Relaxed structures from a DFT study of Sb on Ga's site in Ga3AlP4 (P-43m)

They can include metastable forms and reference structures, such as a clean host or a free molecule. Learned potentials proposed many of the starting structures, and made any amorphous part.

A periodic cell (Al6Ga17P24Sb, charge +2), relaxed in r2SCAN:
48
Lattice="-5.4595 -5.4595 5.4595 -5.4595 5.4595 5.4595 -5.4595 0 -10.9189" pbc="T T T"
P -6.909 1.296 -6.748
Ga -8.143 -2.675 -5.503
Al -5.403 -0.025 -5.428
Ga -8.232 2.785 -5.416
P -9.463 -4.164 -4.172
P -6.805 -1.367 -4.092
P -9.559 1.363 -4.086
Ga -8.133 0.044 -2.769
Sb -10.916 -2.733 -2.73
Ga -2.727 -0.014 -2.729
Ga -10.917 2.742 -2.73
Ga -5.451 2.723 -2.714
P -4.089 -1.363 -1.366
P -12.274 1.363 -1.372
P -6.819 1.37 -1.352
P -9.547 4.081 -1.363
P -9.465 -1.296 -1.295
Ga -8.136 -2.781 0.044
Al -10.947 0.035 0.042
Al -5.458 -0.011 -0.01
Al -0.052 -0.024 -0.031
Ga -8.179 2.729 0.01
P -9.547 -4.09 1.381
P -12.273 -1.369 1.378
P -6.818 -1.356 1.367
P -9.537 1.363 1.367
P -4.119 1.369 1.366
P -6.826 4.096 1.367
Ga -5.463 -2.735 2.713
Ga -8.187 -0.009 2.73
Ga -2.772 -0.032 2.672
Ga -10.89 2.727 2.732
Ga -5.484 2.727 2.728
Ga -13.602 -0.032 2.789
P -6.825 -4.088 4.079
P -9.557 -1.357 4.092
P -4.102 -1.369 4.084
P -12.255 1.369 4.094
P -6.839 1.363 4.093
P -4.11 4.092 4.092
Ga -8.24 -2.781 5.414
Al -5.429 0.037 5.419
Al -10.915 -0.011 5.47
Ga -8.196 2.73 5.45
P -6.908 -1.297 6.753
P -9.555 1.37 6.813
P -6.827 4.082 6.824
Ga -8.239 0.043 8.228

A periodic cell (Al6Ga17P24Sb), relaxed in r2SCAN:
48
Lattice="-5.4595 -5.4595 5.4595 -5.4595 5.4595 5.4595 -5.4595 0 -10.9189" pbc="T T T"
P -9.558 -1.362 -6.806
P -6.88 1.31 -6.78
Ga -8.138 -2.728 -5.507
Ga -8.198 2.767 -5.464
Al -5.448 -0.013 -5.442
P -9.326 -4.39 -4.361
P -6.843 -1.352 -4.082
P -9.543 1.372 -4.109
Sb -10.773 -2.689 -2.816
Ga -10.892 2.749 -2.76
Ga -5.457 -2.686 -2.703
Ga -2.718 -0.008 -2.732
Ga -8.158 0.059 -2.717
P -6.831 -4.072 -1.368
P -12.245 1.384 -1.41
P -6.799 1.402 -1.361
P -9.547 4.103 -1.37
P -4.091 -1.343 -1.349
P -9.409 -1.15 -1.133
Al -5.465 0.007 -0.005
Ga -8.193 2.739 0
Ga -8.145 -2.718 0.056
Al -10.941 0.086 0.07
P -4.089 1.352 1.34
P -6.82 4.1 1.348
P -9.532 -4.104 1.364
P -12.237 -1.396 1.362
P -6.807 -1.332 1.4
P -9.561 1.429 1.403
Ga -10.888 -2.743 2.715
Ga -5.467 -2.702 2.746
Ga -13.583 -0.059 2.735
Ga -8.201 0.029 2.729
Ga -2.746 -0.023 2.705
Ga -5.458 2.708 2.675
P -4.109 4.056 4.033
P -6.823 -4.084 4.086
P -9.573 -1.343 4.068
P -6.829 1.394 4.075
Ga -8.231 -2.732 5.414
Al -5.47 0.044 5.431
Al -5.477 5.388 5.378
Al -10.928 0.018 5.452
Ga -8.196 2.731 5.457
P -6.988 -1.222 6.714
P -9.592 1.41 6.819
P -6.824 4.091 6.81
Ga -8.252 0.063 8.206

A periodic cell (Al6Ga17P24Sb, charge +1, atomic moments summing to 0.5 μB), relaxed in r2SCAN with forces of up to 0.12 eV/Å left:
48
Lattice="-5.4595 -5.4595 5.4595 -5.4595 5.4595 5.4595 -5.4595 0 -10.9189" pbc="T T T"
P -6.924 1.261 -6.731
Ga -8.137 -2.685 -5.502
Al -5.418 -0.023 -5.432
Ga -8.218 2.776 -5.442
P -9.419 -4.223 -4.232
P -6.806 -1.362 -4.084
P -9.553 1.378 -4.097
Ga -8.134 0.058 -2.76
Sb -10.892 -2.723 -2.748
Ga -5.437 -2.717 -2.715
Ga -2.721 -0.006 -2.738
Ga -10.908 2.751 -2.742
P -4.083 -1.35 -1.363
P -12.262 1.379 -1.387
P -6.801 1.395 -1.369
P -9.543 4.099 -1.375
P -9.427 -1.228 -1.247
Ga -8.137 -2.744 0.038
Al -5.456 0.005 -0.015
Al -10.931 0.057 0.037
Ga -8.18 2.74 -0.007
P -4.099 1.372 1.347
P -6.818 4.105 1.348
P -9.537 -4.088 1.366
P -12.258 -1.372 1.355
P -6.807 -1.341 1.374
P -9.542 1.396 1.37
Ga -10.896 -2.724 2.719
Ga -5.465 -2.721 2.722
Ga -8.182 0.018 2.721
Ga -2.769 -0.029 2.685
Ga -5.466 2.732 2.698
Ga -13.589 -0.032 2.757
P -6.824 -4.084 4.076
P -4.103 -1.37 4.088
P -9.556 -1.342 4.069
P -12.264 1.376 4.094
P -6.824 1.389 4.078
Ga -8.227 -2.747 5.406
Al -5.435 0.048 5.413
Al -5.486 5.431 5.406
Al -10.909 0.005 5.457
Ga -8.184 2.74 5.45
P -6.937 -1.242 6.708
P -9.563 1.395 6.811
P -6.819 4.099 6.816
Ga -8.233 0.058 8.207
P -9.56 -1.369 9.522

A periodic cell (Al6Ga17P24Sb), relaxed in r2SCAN:
48
Lattice="-5.4595 -5.4595 5.4595 -5.4595 5.4595 5.4595 -5.4595 0 -10.9189" pbc="T T T"
P -6.993 1.173 -6.667
Ga -8.149 -2.719 -5.487
Al -5.452 -0.05 -5.413
Ga -8.23 2.74 -5.434
P -9.398 -4.281 -4.26
P -6.82 -1.386 -4.057
P -9.569 1.37 -4.076
P -4.085 1.355 -4.097
Sb -10.903 -2.733 -2.714
Ga -5.455 -2.732 -2.688
Ga -2.73 -0.016 -2.732
Ga -8.133 0.057 -2.736
Ga -10.919 2.743 -2.731
P -6.83 -4.099 -1.352
P -12.264 1.37 -1.382
P -6.783 1.401 -1.369
P -9.549 4.092 -1.363
P -4.094 -1.36 -1.349
P -9.374 -1.17 -1.18
Al -5.46 0.002 -0.001
Al -10.916 0.059 0.049
Ga -8.183 2.725 -0.005
Ga -8.143 -2.73 0.052
P -12.254 -1.391 1.345
P -6.797 -1.352 1.399
P -9.55 1.405 1.392
P -4.092 1.36 1.351
P -6.823 4.096 1.351
Ga -10.892 -2.725 2.708
Ga -5.473 -2.74 2.746
Ga -13.594 -0.056 2.74
Ga -2.791 -0.059 2.714
Ga -8.185 0.016 2.726
Ga -5.461 2.724 2.694
P -6.833 -4.106 4.089
P -4.126 -1.396 4.111
P -9.569 -1.344 4.062
P -6.824 1.395 4.074
P -4.096 4.073 4.058
Ga -8.231 -2.738 5.406
Al -5.457 0.047 5.42
Al -5.472 5.409 5.41
Al -10.921 0.001 5.459
Ga -8.191 2.724 5.459
P -6.975 -1.214 6.666
P -9.579 1.389 6.822
P -6.831 4.09 6.821
Ga -8.231 0.045 8.196

A periodic cell (Al12Ga35P48Sb, charge +2), relaxed in r2SCAN:
96
Lattice="5.4595 10.9189 5.4595 5.4595 5.4595 -10.9189 -5.4595 10.9189 -5.4595" pbc="T T T"
Ga 2.779 16.339 -13.593
P 4.085 12.291 -12.291
P 1.363 15.003 -12.285
Ga 2.741 13.651 -10.908
Al 0.051 16.34 -10.873
Ga 2.786 19.055 -10.863
P 4.002 9.639 -9.637
P 1.348 12.296 -9.569
P 6.822 12.302 -9.553
P -1.377 15.019 -9.557
P 4.095 15.022 -9.554
P 1.365 17.748 -9.536
P 4.099 20.489 -9.547
Sb 5.459 8.194 -8.188
Ga 0 13.661 -8.186
Ga 5.461 13.668 -8.187
Ga 2.74 16.374 -8.175
Ga 0 19.111 -8.168
Ga 5.457 19.098 -8.19
Ga 2.725 21.84 -8.179
Ga 5.457 24.552 -8.189
Ga 2.679 10.981 -8.144
P 1.349 9.563 -6.83
P -1.362 12.281 -6.831
P 4.1 12.3 -6.822
P 1.364 15.017 -6.824
P 6.824 15.024 -6.824
P 4.092 17.751 -6.82
P 1.365 20.478 -6.823
P 6.816 20.486 -6.834
P 4.092 23.207 -6.821
P 4.014 6.752 -6.744
P 6.916 9.633 -6.742
Ga 8.178 13.649 -5.47
Ga -2.679 13.708 -5.508
Ga 2.725 13.659 -5.451
Al 10.872 16.34 -5.502
Al 0.014 16.389 -5.46
Al 5.443 16.371 -5.466
Ga 2.726 19.111 -5.458
Ga 8.136 19.057 -5.512
Al 5.446 21.835 -5.46
Ga 2.68 8.248 -5.409
Al -0.002 10.931 -5.449
Al 5.421 10.966 -5.411
P -4.012 12.214 -4.173
P 1.353 6.822 -4.097
P -1.368 9.556 -4.102
P 4.097 9.56 -4.079
P 1.366 12.287 -4.098
P 6.831 12.295 -4.087
P -1.35 15.021 -4.09
P 4.091 15.018 -4.092
P 9.552 15.003 -4.095
P 1.369 17.747 -4.095
P 6.802 17.749 -4.098
P 4.088 20.48 -4.096
Ga 8.14 16.338 -2.781
Ga -2.675 16.44 -2.772
Ga 2.737 5.476 -2.731
Ga 0.003 8.197 -2.725
Ga 2.726 10.932 -2.718
Ga 0.021 13.653 -2.728
Ga 5.446 13.651 -2.726
Ga 2.73 16.382 -2.728
Ga 0.007 19.114 -2.74
Ga 5.438 19.113 -2.729
Ga 2.725 21.843 -2.737
P 1.36 4.104 -1.379
P 4.096 6.824 -1.359
P 1.368 9.557 -1.367
P -1.34 12.286 -1.36
P 4.097 12.284 -1.359
P 1.37 15.018 -1.366
P 6.822 15.015 -1.362
P 4.095 17.746 -1.364
P -1.347 17.757 -1.352
P 1.371 20.479 -1.365
Al 0.041 5.51 -0.041
Ga 2.739 8.2 -0.005
Al 0.019 10.912 0.013
Al 5.459 10.917 0.001
Ga 8.185 13.644 -0.001
Ga 2.733 13.652 -0.003
Al 0.013 16.375 -0.001
Al 5.449 16.377 -0.005
Ga 2.727 19.104 -0.003
P 4.095 9.558 1.365
P 1.368 12.294 1.362
P 6.821 12.286 1.361
P 4.092 15.019 1.363
P 1.364 17.749 1.36
Ga 2.723 10.915 2.717
Ga 5.46 13.653 2.712
Ga 2.729 16.38 2.719
P 4.095 12.289 4.078

A periodic cell (Al12Ga35P48Sb, charge +1, atomic moments summing to 0.5 μB), relaxed in r2SCAN:
96
Lattice="5.4595 10.9189 5.4595 5.4595 5.4595 -10.9189 -5.4595 10.9189 -5.4595" pbc="T T T"
P 4.084 12.293 -12.287
P 1.362 15.018 -12.288
Ga 2.733 13.652 -10.915
Al 0.017 16.339 -10.872
Ga 2.77 19.09 -10.877
P 3.985 9.672 -9.656
P 1.352 12.297 -9.571
P 4.093 15.019 -9.556
P -1.376 15.004 -9.539
P 1.361 17.749 -9.55
P 4.105 20.485 -9.542
Sb 5.473 8.167 -8.179
Ga -2.727 10.924 -8.197
Ga 2.685 10.971 -8.16
Ga 0.006 13.651 -8.195
Ga 5.458 13.659 -8.188
Ga 2.733 16.378 -8.184
Ga 5.458 19.102 -8.189
Ga 2.727 21.841 -8.182
Ga 5.457 24.563 -8.19
P 1.355 9.562 -6.825
P -1.341 12.28 -6.846
P 4.094 12.297 -6.82
P 1.363 15.015 -6.832
P 6.822 15.02 -6.824
P 4.094 17.747 -6.824
P 1.363 20.476 -6.825
P 6.812 20.478 -6.837
P 4.093 23.209 -6.822
P 3.944 6.707 -6.679
P 6.943 9.7 -6.705
Al -0.003 10.926 -5.453
Ga 8.184 13.649 -5.464
Ga -2.67 13.68 -5.522
Ga 2.724 13.66 -5.454
Al 0.008 16.38 -5.468
Al 5.448 16.373 -5.462
Ga 2.728 19.108 -5.461
Ga 8.15 19.082 -5.498
Al 5.451 21.835 -5.463
Ga 2.665 8.222 -5.398
Al 5.433 10.969 -5.409
P -3.95 12.157 -4.256
P 1.336 6.821 -4.075
P -1.35 9.54 -4.101
P 4.087 9.56 -4.086
P 1.362 12.289 -4.098
P 6.825 12.306 -4.076
P -1.36 15.022 -4.098
P 4.092 15.016 -4.09
P 9.551 15.017 -4.095
P 1.366 17.739 -4.106
P 6.811 17.746 -4.098
P 4.093 20.475 -4.098
Ga 8.135 16.336 -2.75
Ga -2.678 16.44 -2.755
Ga 2.731 5.469 -2.732
Ga -0.005 8.189 -2.719
Ga 5.456 8.193 -2.721
Ga -2.683 10.879 -2.711
Ga 2.722 10.929 -2.72
Ga 5.443 13.648 -2.716
Ga 0.004 13.652 -2.731
Ga 2.728 16.381 -2.731
Ga 0.016 19.109 -2.746
Ga 5.449 19.11 -2.729
P 1.364 4.101 -1.372
P 4.094 6.825 -1.364
P 1.361 9.557 -1.368
P -1.358 12.286 -1.363
P 4.09 12.281 -1.356
P 1.364 15.016 -1.369
P 6.803 15.004 -1.355
P 4.097 17.742 -1.366
P -1.337 17.765 -1.358
P 1.377 20.464 -1.388
Al 0.025 5.502 -0.034
Ga 2.735 8.2 -0.006
Al 0.007 10.916 0.005
Al 5.459 10.917 0.001
Ga 8.184 13.646 0.003
Ga 2.727 13.65 0
Al 0.011 16.377 0
Al 5.45 16.378 0.003
Ga 2.732 19.105 -0.006
P 1.366 6.84 1.363
P 4.097 9.556 1.365
P 1.362 12.289 1.363
P 6.819 12.285 1.364
P 4.088 15.016 1.366
P 1.366 17.751 1.362
Ga 2.725 10.915 2.721
Ga 5.459 13.652 2.722
Ga 2.728 16.38 2.726
P 4.094 12.285 4.085
Al 5.44 10.872 5.405

A periodic cell (Al12Ga35P48Sb), relaxed in r2SCAN with forces of up to 0.11 eV/Å left:
96
Lattice="5.4595 10.9189 5.4595 5.4595 5.4595 -10.9189 -5.4595 10.9189 -5.4595" pbc="T T T"
Ga 2.73 10.918 -13.64
Ga -0.003 13.658 -13.649
P 1.355 15.048 -12.3
P 4.071 17.763 -12.302
P 4.081 12.263 -12.241
Al 0.009 10.913 -10.922
Ga -2.729 13.643 -10.911
Ga 2.723 13.663 -10.926
Al -0.034 16.35 -10.887
Al 5.44 16.396 -10.929
Ga 2.751 19.138 -10.899
P 1.398 12.267 -9.577
P 4.085 15.029 -9.563
P 6.815 17.745 -9.56
P 1.347 17.762 -9.581
P 4.098 9.554 -9.544
P -1.358 14.978 -9.525
P 4.118 20.483 -9.531
P 6.827 23.209 -9.548
Ga -2.721 10.922 -8.189
Ga 2.737 10.923 -8.16
Ga 0.043 13.619 -8.214
Ga 5.455 13.665 -8.193
Ga 2.72 16.395 -8.204
Ga 5.471 19.1 -8.175
Ga 2.732 21.846 -8.183
Sb 5.591 8.016 -8.074
P -1.308 12.278 -6.867
P 1.349 9.561 -6.823
P 4.092 12.309 -6.82
P 1.367 15.02 -6.849
P 6.826 15.018 -6.826
P 4.092 17.741 -6.827
P 1.363 20.479 -6.829
P 6.838 20.464 -6.813
P 4.102 23.207 -6.819
P 6.951 9.787 -6.694
P 3.817 6.664 -6.607
Ga -2.646 13.671 -5.558
Ga -2.72 8.181 -5.46
Al -0.006 10.915 -5.451
Ga 2.719 13.666 -5.461
Ga 8.191 13.652 -5.457
Al 0.005 16.375 -5.485
Al 5.45 16.37 -5.462
Ga 2.733 19.111 -5.467
Ga 8.194 19.075 -5.455
Al -0.002 5.46 -5.448
Ga 2.629 8.214 -5.377
Al 5.438 10.99 -5.406
P -3.872 12.098 -4.404
P -1.327 9.509 -4.087
P 4.077 9.57 -4.092
P 1.356 12.294 -4.101
P 6.823 12.318 -4.06
P -1.364 15.032 -4.11
P 4.093 15.01 -4.089
P 9.551 15.033 -4.093
P 1.374 17.726 -4.129
P 6.808 17.738 -4.095
P 4.096 20.477 -4.102
P 1.316 6.822 -4.041
Ga -2.689 10.891 -2.773
Ga -2.674 16.459 -2.751
Ga 0.035 19.09 -2.763
Ga 2.734 5.459 -2.737
Ga -0.019 8.157 -2.676
Ga 5.451 8.198 -2.735
Ga 2.708 10.923 -2.723
Ga 5.431 13.634 -2.697
Ga -0.005 13.661 -2.739
Ga 8.109 16.326 -2.723
Ga 2.731 16.378 -2.736
Ga 5.451 19.109 -2.728
P 1.37 4.1 -1.377
P 4.09 6.832 -1.37
P 1.344 9.564 -1.359
P 4.071 12.269 -1.352
P 1.363 15.019 -1.368
P 4.098 17.735 -1.365
P -1.322 17.777 -1.361
P 1.385 20.43 -1.411
P 6.783 14.977 -1.345
Al 0.006 21.772 -0.082
Al 0.027 5.454 0.014
Ga 2.729 8.206 -0.009
Al 5.456 10.914 0.002
Ga 2.723 13.651 0.005
Al 0.011 16.384 0.004
P 1.367 6.849 1.359
P 4.1 9.55 1.364
P 6.822 12.279 1.365
P 4.088 15.017 1.369
Ga 2.728 10.917 2.719
Ga 5.461 13.648 2.725
P 4.099 12.275 4.084

A periodic cell (Al6Ga17P24Sb, charge +2), relaxed in HSE06:
48
Lattice="-5.4595 -5.4595 5.4595 -5.4595 5.4595 5.4595 -5.4595 0 -10.9189" pbc="T T T"
P -6.894 1.303 -6.759
Ga -8.146 -2.678 -5.497
Al -5.407 -0.028 -5.425
Ga -8.229 2.783 -5.421
P -9.478 -4.159 -4.159
P -6.808 -1.367 -4.089
P -9.558 1.365 -4.091
P -4.09 1.366 -4.082
Ga -8.138 0.043 -2.767
Sb -10.918 -2.726 -2.731
Ga -2.728 -0.017 -2.73
Ga -10.916 2.74 -2.73
Ga -5.449 2.725 -2.718
P -4.09 -1.363 -1.361
P -12.275 1.366 -1.369
P -6.816 1.369 -1.358
P -9.551 4.086 -1.363
P -9.479 -1.303 -1.297
Ga -8.136 -2.779 0.048
Al -10.945 0.041 0.043
Al -5.459 -0.009 -0.009
Ga -8.18 2.727 0.006
P -12.271 -1.369 1.369
P -6.816 -1.356 1.368
P -9.539 1.366 1.368
P -4.112 1.366 1.363
P -6.825 4.095 1.361
Ga -5.465 -2.735 2.719
Ga -8.187 -0.007 2.73
Ga -2.771 -0.034 2.674
Ga -10.894 2.727 2.737
Ga -5.48 2.726 2.721
Ga -13.6 -0.036 2.786
P -6.824 -4.095 4.083
P -9.558 -1.356 4.093
P -4.101 -1.367 4.09
P -12.261 1.366 4.097
P -6.833 1.365 4.092
P -4.108 4.092 4.09
Ga -8.237 -2.779 5.412
Al -5.429 0.039 5.418
Al -5.508 5.432 5.426
Al -10.916 -0.01 5.47
Ga -8.194 2.727 5.452
P -6.898 -1.302 6.759
P -9.559 1.37 6.817
P -6.823 4.085 6.822
Ga -8.238 0.045 8.228

A periodic cell (Al6Ga17P24Sb, charge +1, net moment 1 μB), relaxed in HSE06:
48
Lattice="-5.4595 -5.4595 5.4595 -5.4595 5.4595 5.4595 -5.4595 0 -10.9189" pbc="T T T"
P -6.924 1.261 -6.731
Ga -8.137 -2.685 -5.502
Al -5.418 -0.023 -5.432
Ga -8.218 2.776 -5.442
P -9.419 -4.223 -4.232
P -6.806 -1.362 -4.084
P -9.553 1.378 -4.097
Ga -8.134 0.058 -2.76
Sb -10.892 -2.723 -2.748
Ga -5.437 -2.717 -2.715
Ga -2.721 -0.006 -2.738
Ga -10.908 2.751 -2.742
P -4.083 -1.35 -1.363
P -12.262 1.379 -1.387
P -6.801 1.395 -1.369
P -9.543 4.099 -1.375
P -9.427 -1.228 -1.247
Ga -8.137 -2.744 0.038
Al -5.456 0.005 -0.015
Al -10.931 0.057 0.037
Ga -8.18 2.74 -0.007
P -4.099 1.372 1.347
P -6.818 4.105 1.348
P -9.537 -4.088 1.366
P -12.258 -1.372 1.355
P -6.807 -1.341 1.374
P -9.542 1.396 1.37
Ga -10.896 -2.724 2.719
Ga -5.465 -2.721 2.722
Ga -8.182 0.018 2.721
Ga -2.769 -0.029 2.685
Ga -5.466 2.732 2.698
Ga -13.589 -0.032 2.757
P -6.824 -4.084 4.076
P -4.103 -1.37 4.088
P -9.556 -1.342 4.069
P -12.264 1.376 4.094
P -6.824 1.389 4.078
Ga -8.227 -2.747 5.406
Al -5.435 0.048 5.413
Al -5.486 5.431 5.406
Al -10.909 0.005 5.457
Ga -8.184 2.74 5.45
P -6.937 -1.242 6.708
P -9.563 1.395 6.811
P -6.819 4.099 6.816
Ga -8.233 0.058 8.207
P -9.56 -1.369 9.522

A periodic cell (Al6Ga17P24Sb), relaxed in HSE06:
48
Lattice="-5.4595 -5.4595 5.4595 -5.4595 5.4595 5.4595 -5.4595 0 -10.9189" pbc="T T T"
P -9.554 -1.365 -6.806
P -6.861 1.325 -6.8
Ga -8.14 -2.729 -5.496
Ga -8.197 2.758 -5.474
Al -5.448 -0.004 -5.449
P -9.339 -4.384 -4.353
P -6.829 -1.351 -4.082
P -9.539 1.369 -4.107
Sb -10.767 -2.696 -2.821
Ga -10.894 2.745 -2.761
Ga -5.457 -2.688 -2.694
Ga -8.159 0.047 -2.716
Ga -2.713 -0.005 -2.734
P -6.831 -4.074 -1.361
P -12.249 1.389 -1.407
P -6.799 1.402 -1.368
P -9.555 4.105 -1.373
P -4.09 -1.335 -1.348
P -9.433 -1.156 -1.144
Ga -8.156 -2.714 0.048
Al -5.472 0.006 -0.006
Ga -8.195 2.74 -0.007
Al -10.95 0.083 0.07
P -4.093 1.351 1.334
P -6.818 4.098 1.343
P -9.534 -4.105 1.364
P -12.246 -1.402 1.36
P -1.366 -1.363 1.356
P -6.811 -1.337 1.397
P -9.568 1.43 1.398
Ga -10.884 -2.736 2.716
Ga -5.464 -2.702 2.745
Ga -13.586 -0.055 2.735
Ga -8.201 0.032 2.725
Ga -2.748 -0.014 2.708
Ga -5.46 2.706 2.676
P -4.114 4.056 4.037
P -6.823 -4.08 4.087
P -9.565 -1.342 4.072
P -6.825 1.389 4.081
Ga -8.222 -2.727 5.424
Al -5.463 0.037 5.436
Al -5.481 5.393 5.38
Al -10.923 0.017 5.452
Ga -8.194 2.736 5.458
P -6.965 -1.232 6.734
P -9.587 1.406 6.82
Ga -8.248 0.058 8.209

A periodic cell (Al6Ga17P24Sb, charge +2), relaxed in DD-RSH-CAM with forces of up to 0.11 eV/Å left:
48
Lattice="-5.4595 -5.4595 5.4595 -5.4595 5.4595 5.4595 -5.4595 0 -10.9189" pbc="T T T"
P -6.888 1.305 -6.761
Ga -8.147 -2.678 -5.497
Al -5.407 -0.024 -5.428
Ga -8.229 2.783 -5.422
P -9.484 -4.157 -4.157
P -6.803 -1.363 -4.094
P -9.56 1.361 -4.094
P -4.094 1.365 -4.085
Ga -8.139 0.04 -2.768
Sb -10.918 -2.727 -2.731
Ga -2.728 -0.015 -2.73
Ga -10.916 2.739 -2.73
Ga -5.45 2.726 -2.716
P -4.092 -1.36 -1.359
P -12.273 1.362 -1.366
P -6.815 1.365 -1.354
P -9.554 4.089 -1.361
P -9.485 -1.306 -1.3
Ga -8.138 -2.78 0.045
Al -10.946 0.038 0.04
Al -5.459 -0.009 -0.009
Ga -8.18 2.728 0.005
P -12.269 -1.366 1.367
P -6.814 -1.353 1.363
P -9.542 1.361 1.363
P -4.116 1.364 1.361
P -6.823 4.098 1.36
Ga -5.464 -2.734 2.717
Ga -8.187 -0.008 2.73
Ga -2.77 -0.032 2.673
Ga -10.892 2.727 2.735
Ga -5.482 2.726 2.724
Ga -13.601 -0.034 2.786
P -6.82 -4.096 4.085
P -9.559 -1.353 4.098
P -4.103 -1.364 4.092
P -12.257 1.365 4.099
P -6.83 1.36 4.098
P -4.113 4.096 4.095
Ga -8.236 -2.78 5.414
Al -5.429 0.036 5.421
Al -5.508 5.435 5.429
Al -10.916 -0.009 5.47
Ga -8.194 2.728 5.452
P -6.892 -1.304 6.762
P -9.56 1.366 6.813
P -6.82 4.088 6.821
Ga -8.238 0.042 8.228

A periodic cell (Al6Ga17P24Sb, charge +1, net moment 1 μB), relaxed in DD-RSH-CAM:
48
Lattice="-5.4595 -5.4595 5.4595 -5.4595 5.4595 5.4595 -5.4595 0 -10.9189" pbc="T T T"
P -6.914 1.267 -6.735
Ga -8.14 -2.692 -5.502
Al -5.422 -0.021 -5.432
Ga -8.218 2.772 -5.441
P -9.435 -4.219 -4.226
P -6.806 -1.361 -4.09
P -9.558 1.371 -4.099
Ga -8.134 0.056 -2.758
Sb -10.896 -2.719 -2.743
Ga -5.439 -2.717 -2.716
Ga -2.721 -0.004 -2.738
Ga -10.907 2.75 -2.743
P -4.089 -1.346 -1.361
P -12.257 1.373 -1.384
P -6.796 1.391 -1.365
P -9.548 4.104 -1.37
P -9.437 -1.232 -1.249
Ga -8.137 -2.743 0.037
Al -5.454 0.007 -0.013
Al -10.927 0.058 0.037
Ga -8.179 2.741 -0.008
P -12.252 -1.369 1.349
P -4.098 1.369 1.345
P -6.816 4.111 1.345
P -9.542 -4.091 1.359
P -6.801 -1.338 1.37
P -9.544 1.393 1.369
Ga -10.895 -2.724 2.72
Ga -5.463 -2.72 2.723
Ga -8.182 0.016 2.722
Ga -2.766 -0.029 2.686
Ga -5.464 2.735 2.696
Ga -13.592 -0.033 2.752
P -6.817 -4.089 4.082
P -4.105 -1.364 4.096
P -9.561 -1.338 4.075
P -12.266 1.372 4.094
P -6.819 1.388 4.078
Ga -8.225 -2.746 5.406
Al -5.44 0.05 5.413
Ga -8.186 2.74 5.448
Al -5.483 5.43 5.407
Al -10.912 0.008 5.456
P -6.925 -1.248 6.711
P -9.566 1.39 6.808
P -6.815 4.102 6.811
Ga -8.23 0.055 8.204
P -9.56 -1.368 9.526

A periodic cell (Al6Ga17P24Sb), relaxed in DD-RSH-CAM with forces of up to 0.14 eV/Å left:
48
Lattice="-5.4595 -5.4595 5.4595 -5.4595 5.4595 5.4595 -5.4595 0 -10.9189" pbc="T T T"
P -9.555 -1.361 -6.804
P -6.847 1.333 -6.807
Ga -8.142 -2.727 -5.494
Al -5.45 -0.001 -5.452
Ga -8.193 2.76 -5.478
P -9.349 -4.384 -4.353
P -6.827 -1.347 -4.086
P -9.539 1.367 -4.114
P -4.078 1.351 -4.097
Sb -10.755 -2.697 -2.825
Ga -10.893 2.745 -2.762
Ga -5.457 -2.685 -2.694
Ga -8.164 0.044 -2.717
Ga -2.712 -0.006 -2.735
P -6.828 -4.075 -1.359
P -12.247 1.388 -1.403
P -6.8 1.397 -1.367
P -9.559 4.109 -1.369
P -4.091 -1.332 -1.345
P -9.447 -1.161 -1.147
Ga -8.16 -2.716 0.046
Al -5.473 0.007 -0.007
Ga -8.197 2.74 -0.007
Al -10.954 0.083 0.07
P -4.095 1.347 1.332
P -6.815 4.1 1.34
P -12.245 -1.399 1.36
P -1.365 -1.362 1.355
P -6.81 -1.334 1.392
P -9.573 1.427 1.395
Ga -10.884 -2.736 2.718
Ga -5.464 -2.701 2.743
Ga -13.588 -0.054 2.738
Ga -8.201 0.032 2.725
Ga -2.745 -0.011 2.709
Ga -5.461 2.704 2.676
P -4.121 4.058 4.04
P -6.821 -4.081 4.088
P -9.565 -1.339 4.077
P -6.822 1.384 4.086
Ga -8.219 -2.727 5.428
Al -5.462 0.035 5.439
Al -5.487 5.393 5.381
Al -10.923 0.017 5.452
Ga -8.194 2.735 5.458
P -6.953 -1.238 6.742
P -9.587 1.401 6.819
Ga -8.246 0.055 8.214
